Simulation summary

amorphous In-Ga-O with In:Ga = 1:1, O atom (neighbours Ga at 1.89 Å (which has 5 O), Ga at 1.92 Å (4 O), In at 2.26 Å (6 O), In at 2.26 Å (5 O)), pristine, quenched model 4, 1 eV broadening, energies calibrated against the measured ZnO peak by LAK with a full core hole on r2SCAN geometries (remark: not checked against measurements; a learned potential made the glass) => oxygen K-edge photoabsorption cross section at peak 1 of 3 0.77 Mb, X-ray absorption cross-section σ at the 2nd of 3 O K-edge peaks 0.98 Mb, oxygen K-edge X-ray absorption cross section at peak 3 of 3 0.88 Mb
gas-phase reaction MoO2Br2 + SiH(OSiH3)3 → MoH(O)2Br + SiBr(OSiH3)3, second reactant: a molecular model of a hydride; surface modeled: silica by ωB97X-D3(BJ) => singlet TS entropy relative to isolated reactants (T = 298 K, p = 1 bar) -197.0 J/(mol K), ΔE$_{ZPE}$ (singlet TS minus separated reactants) 2.5 kJ/mol
gaseous SnHI3, name: hydridotriiodotin by CCSD(T)//ωB97X-D3(BJ) (remark: not checked against measurements; probably a little low, as the bonds to iodine come out too short) => vertical electron affinity 1.03 eV, E(neutral) − E(anion) at the anion's equilibrium geometry 2.81 eV
initially clean m-HfO$_2$(001) after O → 2 F exchange at 2.8 O/nm² (rearranged structure), cell area 1.05 nm² by r2SCAN+rVV10 => back bonds broken per computational cell 0.0
iron–krypton neutral-atom pair in isolation, sign convention: + for a positive Kr end, state: lowest found by scalar-relativistic r2SCAN => μ(R = 0.25 Å) 0.64 D, μ(R = 0.3 Å) 0.86 D, μ(R = 0.35 Å) 1.77 D, μ(R = 0.4 Å) 2.32 D, μ(R = 0.45 Å) 3.65 D, μ(R = 0.5 Å) 4.48 D
cation–anion co-doped tetragonal HfO$_2$ (P42/nmc) with La on 12.5% of cation sites and F on 6.25% of anion sites, 0 GPa, Hf$_{28}$La$_4$O$_{60}$F$_4$ quasirandom supercell, single configuration by r2SCAN+rVV10 (remark: not checked against measurements; the tetragonal cell is distorted, and is tetragonal only on average) => computed bandgap energy (counting any defect levels) 4.70 eV
GaP, H$_\text{i}$, charge 0, spin 1/2, about C3v symmetry, nucleus: H with 1 P at 1.50 Å, part of the defect, 4.13 Å from the atom with the most spin by PBEsol on HSE06 geometries (remark: this charge is never the stable one) => A$_{iso}$(¹H) 331 MHz, ¹H dipolar hyperfine coupling T (A∥ = a$_{iso}$ + 2T) 1.30 MHz, ∫(ρ↑ − ρ↓) dV over the atom's Voronoi cell 0.176 electrons
GaN, N$_\text{i}$-H$_\text{i}$ pair, charge 0, C1 symmetry, local vibrational mode: the 7th highest of 8, in a phonon gap by r2SCAN => angle between the c axis and the displacement of the defect N atom 72 deg